NaAgF4 (Pnna) / r²SCAN / formation energy -1.79 eV per atom
vanadium monoxide (No. 12) / r²SCAN / formation energy -2.23 eV per atom [observed: VO (face-centred cubic, Fm-3m): formation enthalpy = -431.8 kJ/mol (298 K)]